Computed values

Task: estimate the PBE+D3(BJ) result for 6H-SiC in P63mc (started as P63mc (form 2)) (remark: doubtful: it includes the strain energy of another functional's geometry).
Answer: energy relative to the P3m1 structure -0.26 meV/atom